Task: estimate the r2SCAN meta-GGA result for migration of the complex of substitutional S and a vacancy on Al sites along the Σ3 (111) symmetric tilt grain boundary about [11̄0] in CsCl-structured IrAl (remark: not checked against measurements).
Answer: migration barrier in the easiest direction minus the bulk's, plus the segregation energy -0.86 eV

Task: estimate the LAK ΔSCF on r2SCAN geometries result for the nearest metal to an H on metal at an O vacancy holding one H (charge -1; with two electrons trapped on metals) in amorphous InGaZnO_x (In/Ga/Zn molar ratio 5/1/6) (remark: not checked against measurements; a learned potential made the glass; without the cell's charged background, about 0.2 eV higher per unit of positive charge; most sites may ionize in a larger cell; some sites include a lasting rearrangement of the glass; most sites are probably less stable than at charge +1).
Answer: ΔE_B(In 3d) relative to the In average in the defect-free film (mean of 8 sites where the atom is In) -0.11 eV, In 3d XPS binding-energy shift from the element's average in the defect-free film (lowest of 8 sites occupied by In) -0.53 eV and In 3d core-level binding energy shift relative to the In average in the defect-free film (maximum over 8 sites where the atom is In) 0.24 eV